According to PBE, γ-magnesium hydride has a lowest optical phonon at the zone centre (negative if imaginary) of 177.9 cm⁻¹, a mean electronic relative permittivity of 4.020 and a long-wavelength refractive index (mean over directions) of 2.005. In experiments on MgH2 (P42/mnm), the refractive index is 1.96 (at 589 nm, greatest principal value). According to LDA, Heusler TiAlRu2 (Fm-3m, no. 225) has a lowest optical phonon at the zone centre (negative if imaginary) of 195.2 cm⁻¹.